Relaxed structures from a DFT study of S on P's site at the In core of the 30° Shockley partial in InP (F-43m)

They can include metastable forms and reference structures, such as a clean host or a free molecule. Learned potentials proposed many of the starting structures, and made any amorphous part.

The defect in the dipole's cell (In288P287S, charge +1), relaxed in r2SCAN:
576
Lattice="22.3452 -20.4671 0.9988 21.172 20.4671 -0.9253 0 0 16.707" pbc="T T T"
P 13.002 9.791 -0.406
In 27.561 7.214 -0.256
P 27.511 9.772 -0.256
In 15.417 10.646 -0.275
In 29.911 10.642 -0.341
P 17.885 6.401 -0.228
P 25.152 6.366 -0.196
In 20.315 7.135 -0.192
S 20.286 9.784 -0.208
In 22.79 10.658 -0.202
P 15.459 13.2 -0.248
P 22.684 13.191 -0.162
In 25.112 14.037 -0.197
In 17.872 14.056 -0.17
In 25.225 3.807 -0.136
P 17.965 16.605 -0.076
P 25.127 16.589 -0.113
In 20.388 17.475 -0.055
In 15.86 0.442 0.034
In 22.939 0.409 0.023
P 13.523 -0.478 0.14
In 27.997 -2.98 0.234
In 13.55 -3.035 0.294
P 30.528 -7.226 0.391
P 32.975 -3.739 0.368
In 11.179 -6.569 0.485
In 32.945 -6.317 0.483
P 11.227 -4.052 0.495
P 8.736 -7.284 0.621
In 6.347 -3.006 0.74
In 35.413 -2.923 0.85
P 6.394 -0.443 0.873
In 4.062 0.472 0.996
P 42.965 -0.438 1.102
In 40.569 0.427 1.169
P 4.409 3.006 1.248
P 35.621 -0.394 1.281
In 6.859 3.836 1.307
P 6.922 6.392 1.422
In 35.927 3.886 1.519
P 9.976 -0.639 1.632
P 35.97 6.437 1.559
In 9.358 7.209 1.617
P 11.891 2.921 1.718
P 33.522 3.126 1.69
In 31.151 7.284 1.703
P 31.128 9.831 1.731
In 11.791 10.678 1.665
In 14.299 3.822 1.846
P 14.241 6.382 1.763
P 28.765 6.383 1.828
P 16.65 9.776 1.811
In 26.319 10.628 1.838
In 28.83 3.821 1.888
P 21.531 6.388 1.914
In 16.66 7.216 1.866
In 23.955 7.209 1.892
P 23.896 9.768 1.895
P 19.1 13.199 1.909
P 26.303 13.181 1.877
P 31.264 -0.453 1.978
P 19.182 2.978 1.954
P 26.429 2.967 1.958
In 21.595 3.814 1.967
In 19.027 10.664 1.958
In 21.516 14.057 1.951
P 21.567 16.607 2.03
In 23.981 17.473 2.003
P 24.174 -0.441 2.108
In 12.245 0.409 2.143
In 19.346 0.422 2.133
In 26.577 0.41 2.071
P 16.945 -0.426 2.185
P 19.531 -17.482 2.299
In 21.937 -16.617 2.252
P 22.006 -14.06 2.337
In 24.421 -13.209 2.342
In 21.995 -6.393 2.34
P 21.928 -3.837 2.263
In 17.102 -2.982 2.299
In 24.341 -2.994 2.27
In 33.509 0.66 2.334
In 17.201 -13.193 2.399
P 24.445 -10.65 2.373
P 17.201 -10.639 2.427
In 19.61 -9.794 2.376
In 26.865 -9.805 2.417
P 19.583 -7.238 2.358
P 26.856 -7.246 2.385
In 14.752 -6.406 2.448
P 14.707 -3.848 2.409
P 29.232 -3.838 2.356
In 31.651 -2.95 2.393
In 29.277 -6.394 2.46
In 9.963 -3.104 2.478
P 31.728 -10.683 2.561
In 12.375 -9.821 2.567
P 12.356 -7.27 2.61
P 34.161 -7.216 2.6
In 7.535 -6.435 2.717
In 36.589 -6.391 2.832
P 7.558 -3.885 2.777
In 7.827 0.431 2.803
P 36.657 -3.836 2.92
In 39.102 -3.004 3.02
P 2.977 -0.437 3.102
P 39.372 -0.459 3.239
In 0.588 0.439 3.163
In 36.98 0.375 3.351
P 8.136 2.931 3.378
P 37.1 2.959 3.572
In 10.591 3.726 3.746
P 10.584 6.31 3.728
In 34.776 7.267 3.665
In 32.382 3.985 3.806
P 32.345 6.514 3.796
In 12.997 7.213 3.836
P 13.01 9.787 3.768
In 29.925 10.657 3.831
In 27.562 7.233 3.917
P 27.519 9.79 3.918
In 15.429 10.641 3.907
P 15.457 13.201 3.927
P 15.522 2.968 3.971
P 30.037 2.966 3.964
In 17.948 3.806 4.031
In 25.22 3.816 4.037
P 17.883 6.368 3.957
P 25.154 6.376 3.981
In 20.297 7.21 4
P 20.299 9.771 3.97
In 22.708 10.646 3.988
P 22.72 13.199 4.021
In 17.877 14.045 4.017
In 25.133 14.058 3.983
In 30.123 0.386 4.106
P 22.814 2.974 4.062
P 17.947 16.598 4.111
P 25.193 16.617 4.062
In 20.365 17.47 4.13
P 27.732 -0.452 4.197
P 20.58 -0.437 4.207
In 15.658 0.421 4.237
In 22.974 0.417 4.187
P 23.132 -17.472 4.338
In 25.552 -16.609 4.343
In 20.719 -2.991 4.346
In 18.318 -16.628 4.397
P 25.629 -14.053 4.435
In 20.796 -13.208 4.431
P 23.207 -7.242 4.436
In 18.377 -6.396 4.45
P 18.317 -3.841 4.38
P 25.563 -3.845 4.378
In 27.983 -2.995 4.419
P 13.219 -0.437 4.369
P 18.389 -14.065 4.474
In 28.053 -13.206 4.502
P 20.812 -10.648 4.463
P 28.092 -10.644 4.517
In 16.001 -9.801 4.527
In 23.226 -9.8 4.457
P 15.974 -7.248 4.519
In 25.626 -6.402 4.462
P 32.99 -3.728 4.542
In 13.475 -2.989 4.476
P 13.601 -10.656 4.623
In 30.518 -9.793 4.63
P 30.533 -7.221 4.568
In 11.114 -6.361 4.671
In 32.95 -6.309 4.66
P 11.056 -3.769 4.689
P 8.73 -7.257 4.797
In 6.437 -2.996 4.908
In 35.454 -2.967 5.022
P 6.74 -0.437 4.997
In 4.296 0.431 5.138
In 33.595 0.653 5.132
P 42.884 -0.441 5.292
In 40.493 0.431 5.373
P 4.447 2.984 5.413
P 35.842 -0.471 5.485
In 6.884 3.819 5.464
P 6.934 6.381 5.584
In 35.954 3.894 5.678
P 35.978 6.443 5.742
In 9.363 7.208 5.786
In 11.796 10.677 5.838
P 11.839 2.886 5.926
P 33.566 3.104 5.863
P 14.227 6.358 5.946
In 31.141 7.296 5.902
P 31.124 9.839 5.912
In 14.269 3.792 6.034
In 28.816 3.828 6.03
P 28.757 6.389 6
In 16.649 7.213 6.032
P 16.65 9.775 5.996
In 26.314 10.622 6.018
P 19.189 2.972 6.128
P 26.417 2.969 6.131
In 21.6 3.815 6.145
P 21.528 6.373 6.081
In 23.94 7.218 6.068
P 23.904 9.774 6.062
In 19.066 10.63 6.061
P 19.098 13.185 6.092
P 26.301 13.175 6.061
In 21.51 14.052 6.113
P 31.471 -0.381 6.181
P 21.576 16.606 6.195
In 23.986 17.483 6.16
P 16.966 -0.439 6.281
P 24.146 -0.444 6.3
In 19.361 0.419 6.269
In 26.538 0.413 6.271
In 21.923 -16.613 6.431
P 21.924 -3.839 6.449
P 19.514 -17.48 6.477
P 22.001 -14.056 6.514
In 24.414 -13.197 6.52
P 24.447 -10.64 6.549
P 19.58 -7.237 6.543
In 21.992 -6.395 6.521
P 14.708 -3.859 6.535
P 29.259 -3.814 6.53
In 17.1 -2.992 6.455
In 24.336 -2.996 6.451
In 17.208 -13.19 6.576
P 17.202 -10.636 6.612
In 19.61 -9.793 6.558
In 26.869 -9.795 6.597
P 26.866 -7.235 6.562
In 14.757 -6.414 6.606
In 29.289 -6.377 6.636
In 31.681 -2.905 6.569
In 12.102 0.401 6.564
P 31.733 -10.684 6.734
In 12.374 -9.827 6.703
P 12.358 -7.278 6.698
P 34.163 -7.217 6.775
In 7.531 -6.449 6.907
In 9.928 -3.102 6.918
In 36.593 -6.399 7.019
P 7.528 -3.903 6.999
P 36.648 -3.845 7.127
In 39.085 -2.993 7.208
P 3.008 -0.424 7.19
In 7.683 0.449 7.231
In 0.612 0.44 7.279
P 39.313 -0.444 7.462
In 36.92 0.453 7.607
P 8.091 2.967 7.581
P 9.932 -0.629 7.742
P 37.101 3.007 7.762
In 34.762 7.279 7.841
In 10.559 3.745 7.942
P 10.574 6.324 7.907
P 13.007 9.79 7.947
In 32.366 3.902 7.954
P 32.352 6.456 7.962
In 12.991 7.218 8.01
In 29.91 10.642 8.013
P 15.553 2.973 8.142
P 29.999 3 8.128
P 17.893 6.385 8.126
In 27.551 7.216 8.098
P 20.287 9.78 8.147
P 27.513 9.773 8.098
In 15.432 10.634 8.078
P 15.468 13.193 8.105
In 30.178 0.452 8.21
P 22.811 2.966 8.244
In 17.964 3.831 8.197
In 25.219 3.814 8.218
P 25.143 6.372 8.158
In 20.31 7.223 8.161
In 22.7 10.633 8.151
P 22.702 13.186 8.192
In 17.889 14.045 8.183
In 25.109 14.04 8.156
P 25.132 16.593 8.241
P 27.784 -0.434 8.343
P 17.968 16.599 8.277
In 20.389 17.475 8.299
P 20.533 -0.435 8.393
In 15.857 0.438 8.387
In 22.938 0.41 8.376
P 23.14 -17.473 8.503
In 25.561 -16.611 8.501
In 20.7 -2.988 8.524
P 13.521 -0.482 8.493
In 18.33 -16.618 8.584
P 25.633 -14.055 8.6
In 20.8 -13.204 8.611
P 20.819 -10.646 8.641
In 23.231 -9.797 8.636
P 23.215 -7.239 8.613
In 18.362 -6.392 8.629
In 25.633 -6.393 8.638
P 18.293 -3.834 8.56
P 25.575 -3.836 8.552
In 13.549 -3.038 8.648
In 27.996 -2.98 8.588
P 18.394 -14.059 8.654
In 28.06 -13.219 8.668
P 28.094 -10.654 8.691
In 15.984 -9.796 8.705
P 15.953 -7.239 8.701
P 30.531 -7.227 8.745
P 32.977 -3.74 8.721
P 13.572 -10.63 8.801
In 30.519 -9.799 8.804
In 11.179 -6.569 8.839
In 32.949 -6.319 8.836
P 11.226 -4.053 8.849
P 8.738 -7.284 8.975
In 6.349 -3.003 9.093
In 35.416 -2.926 9.203
P 6.395 -0.44 9.227
In 4.062 0.473 9.349
P 42.965 -0.437 9.455
In 40.569 0.425 9.523
P 35.622 -0.396 9.635
P 4.409 3.006 9.601
In 6.859 3.836 9.66
P 6.922 6.392 9.775
In 35.928 3.885 9.873
P 35.97 6.436 9.912
P 9.976 -0.638 9.986
P 33.522 3.126 10.043
In 9.358 7.209 9.97
In 11.795 10.676 10.017
P 11.891 2.921 10.071
P 14.241 6.382 10.116
In 31.148 7.285 10.057
P 31.127 9.831 10.086
In 14.299 3.823 10.196
In 28.828 3.823 10.241
P 28.762 6.384 10.18
In 16.661 7.226 10.198
In 23.938 7.22 10.245
P 16.655 9.784 10.178
P 23.905 9.777 10.234
In 19.07 10.636 10.229
In 26.316 10.628 10.191
P 26.308 13.183 10.228
P 31.264 -0.453 10.331
P 19.181 2.973 10.305
P 26.427 2.968 10.309
In 21.594 3.815 10.32
P 21.525 6.374 10.254
P 19.095 13.191 10.275
In 21.507 14.053 10.284
In 26.576 0.412 10.424
P 21.569 16.606 10.383
In 23.98 17.474 10.354
P 16.944 -0.429 10.538
P 24.173 -0.44 10.463
In 12.245 0.409 10.496
In 19.344 0.421 10.486
In 21.936 -16.617 10.605
P 21.927 -3.837 10.617
In 24.341 -2.993 10.624
P 19.531 -17.484 10.653
P 22.007 -14.06 10.69
In 24.421 -13.209 10.696
P 24.446 -10.65 10.726
In 19.609 -9.794 10.73
P 19.583 -7.238 10.712
P 26.856 -7.246 10.738
In 21.994 -6.393 10.693
P 29.232 -3.838 10.709
In 17.101 -2.984 10.653
In 31.652 -2.95 10.745
In 33.51 0.659 10.686
In 17.2 -13.193 10.752
P 17.201 -10.639 10.781
In 26.866 -9.805 10.77
In 14.752 -6.407 10.802
In 29.277 -6.394 10.812
P 14.707 -3.849 10.763
In 9.964 -3.103 10.831
P 31.73 -10.683 10.915
In 12.374 -9.821 10.922
P 12.355 -7.271 10.964
P 34.165 -7.217 10.953
In 7.537 -6.434 11.07
P 7.56 -3.884 11.131
In 36.596 -6.396 11.18
In 7.827 0.432 11.157
P 36.66 -3.84 11.274
In 39.106 -3.008 11.372
P 2.977 -0.436 11.456
In 0.588 0.439 11.517
P 39.373 -0.462 11.593
In 36.982 0.374 11.705
P 8.136 2.932 11.732
P 37.1 2.957 11.925
In 34.776 7.267 12.018
In 10.592 3.726 12.098
P 10.584 6.311 12.082
P 32.345 6.513 12.148
P 13.008 9.787 12.128
In 32.382 3.984 12.159
In 12.997 7.214 12.184
In 15.427 10.642 12.249
In 29.926 10.657 12.187
P 15.523 2.968 12.322
P 30.037 2.966 12.316
P 17.883 6.368 12.298
P 25.154 6.376 12.329
In 20.297 7.209 12.327
In 27.562 7.233 12.27
P 20.3 9.77 12.324
P 27.519 9.79 12.273
In 22.709 10.647 12.315
P 15.457 13.201 12.285
In 25.134 14.059 12.328
P 22.814 2.974 12.417
In 17.949 3.807 12.376
In 25.221 3.817 12.39
P 22.721 13.199 12.361
In 17.877 14.045 12.36
P 25.193 16.617 12.414
P 27.732 -0.452 12.549
In 22.974 0.417 12.543
In 30.123 0.386 12.459
P 17.947 16.597 12.471
In 20.366 17.47 12.479
P 20.58 -0.437 12.561
In 15.658 0.421 12.589
P 23.132 -17.472 12.692
In 25.551 -16.609 12.696
P 18.317 -3.84 12.734
P 25.563 -3.845 12.731
In 20.719 -2.991 12.7
P 13.219 -0.437 12.722
In 18.318 -16.628 12.75
P 18.389 -14.066 12.827
P 25.629 -14.053 12.789
In 20.796 -13.208 12.784
P 20.812 -10.649 12.817
In 23.227 -9.8 12.811
P 23.207 -7.242 12.789
In 18.377 -6.396 12.803
In 25.626 -6.402 12.815
In 13.475 -2.989 12.83
In 27.983 -2.995 12.772
In 28.053 -13.206 12.855
P 28.092 -10.644 12.87
In 16.001 -9.801 12.881
P 15.974 -7.248 12.873
P 30.533 -7.221 12.921
P 32.99 -3.728 12.895
P 13.601 -10.657 12.976
In 30.518 -9.793 12.982
In 11.115 -6.361 13.026
In 32.95 -6.309 13.01
P 11.056 -3.769 13.043
P 8.731 -7.257 13.151
In 6.438 -2.995 13.26
In 35.454 -2.966 13.373
P 6.741 -0.437 13.351
In 4.296 0.431 13.49
In 33.596 0.653 13.484
P 42.884 -0.442 13.646
In 40.494 0.43 13.727
P 35.842 -0.471 13.838
P 4.447 2.984 13.767
In 6.884 3.819 13.818
P 6.933 6.381 13.938
In 35.954 3.894 14.031
P 35.978 6.443 14.095
In 9.363 7.209 14.139
P 33.566 3.103 14.216
In 11.79 10.68 14.191
P 11.84 2.887 14.279
P 14.226 6.359 14.298
In 31.144 7.295 14.254
P 31.126 9.839 14.267
In 19.025 10.662 14.329
In 14.271 3.792 14.385
In 28.818 3.827 14.383
P 21.533 6.387 14.421
P 28.759 6.388 14.352
In 16.649 7.205 14.365
In 23.957 7.206 14.421
P 16.643 9.769 14.363
P 23.893 9.765 14.401
In 26.316 10.623 14.371
P 26.296 13.174 14.412
In 21.519 14.057 14.446
P 31.471 -0.381 14.534
P 19.189 2.977 14.48
P 26.42 2.967 14.482
In 21.602 3.814 14.498
P 19.103 13.193 14.459
P 21.576 16.607 14.548
In 23.987 17.483 14.51
P 16.967 -0.435 14.635
In 19.362 0.421 14.622
In 26.54 0.411 14.624
P 24.147 -0.444 14.655
P 19.514 -17.48 14.83
In 21.922 -16.614 14.784
P 21.924 -3.839 14.803
In 17.101 -2.99 14.809
In 24.337 -2.997 14.806
P 22.001 -14.057 14.867
In 17.208 -13.19 14.929
In 24.414 -13.198 14.874
P 24.446 -10.64 14.902
In 19.611 -9.793 14.911
In 26.868 -9.795 14.95
P 19.581 -7.237 14.897
P 26.866 -7.235 14.915
In 21.993 -6.395 14.875
P 14.709 -3.857 14.889
P 29.259 -3.815 14.883
In 31.68 -2.905 14.921
In 12.102 0.402 14.918
P 17.203 -10.635 14.966
In 14.758 -6.413 14.959
In 29.289 -6.377 14.989
P 31.729 -10.684 15.089
In 12.376 -9.826 15.057
P 12.359 -7.277 15.053
P 34.158 -7.216 15.129
In 7.529 -6.45 15.26
In 9.927 -3.103 15.271
In 36.586 -6.394 15.367
P 7.526 -3.905 15.352
P 36.645 -3.841 15.481
P 3.008 -0.425 15.544
In 39.081 -2.988 15.56
In 0.612 0.439 15.633
In 7.683 0.448 15.585
P 39.312 -0.441 15.816
P 8.091 2.967 15.935
In 36.919 0.455 15.96
P 9.932 -0.63 16.096
P 37.1 3.008 16.116
In 34.763 7.28 16.195
In 10.56 3.745 16.296
In 32.368 3.901 16.307
P 10.575 6.325 16.261
P 32.354 6.456 16.315
In 12.992 7.218 16.364
P 15.557 2.981 16.496
P 30 3 16.482
In 30.179 0.452 16.563
P 22.812 2.969 16.597
In 17.97 3.831 16.551
P 20.534 -0.432 16.746
P 27.785 -0.435 16.696
P 23.139 -17.473 16.857
In 18.33 -16.618 16.937
In 25.561 -16.612 16.854
P 18.294 -3.833 16.913
P 25.576 -3.837 16.906
In 20.701 -2.987 16.877
P 18.394 -14.058 17.008
P 25.632 -14.055 16.954
In 20.8 -13.204 16.965
In 28.06 -13.219 17.022
P 28.092 -10.654 17.045
P 20.819 -10.646 16.994
In 23.231 -9.797 16.99
P 23.215 -7.239 16.966
In 18.363 -6.391 16.982
In 25.633 -6.394 16.991
In 15.985 -9.796 17.059
P 15.954 -7.238 17.054
P 13.574 -10.63 17.154
In 30.516 -9.799 17.158
